Computed values

Calculations on HfTi2V6Mn3 (Immm) with r2SCAN-L yield a N(E) within ~0.4 eV of EF of 1.040 states/eV per atom.